ZnTe (F-43m) with In on 6.25% of the Zn sites (1.1×10²¹ cm⁻³), periodic array of neutral dopants, at the undoped r2SCAN+rVV10 lattice, no spin-orbit coupling; HSE06 on r2SCAN geometries (remark: not checked against measurements; its carriers are neither clearly free nor bound); energy of the conduction valley at L relative to the band edge (undoped host): 0.398 eV
GaP (space group F-43m) doped with Si to 1.5×10²¹ cm⁻³ (6.25% substitution of Ga), periodically repeated neutral dopants, lattice constants fixed at the undoped r2SCAN values, no SOC; r2SCAN meta-GGA (remark: not checked against measurements); energy of the conduction valley at L relative to the band edge (undoped host): 0.186 eV; change on doping in the energy of the conduction valley at L relative to the band edge: -0.042 eV; energy of the conduction valley at Γ relative to the band edge (undoped host): 0.485 eV; change on doping in the energy of the conduction valley at Γ relative to the band edge: 0.069 eV